HSE06 + one-dimensional multiphonon theory gives interstitial Ru in 4H-SiC (P63mc) (net spin 1 μB at charge +1 and 0 μB at charge 0, in a metastable form at charge 0) (remark: one charge is never the lowest (negative U); a lower electronic state was found; the carrier changes its orbital on the way; from an extrapolated curve; such values missed their lab check badly, and real capture can be far faster) an electron capture cross-section σ$_{n}$ at 450 K via direct multiphonon emission, defect charge q = +1 before capture of 2.8e-14 cm².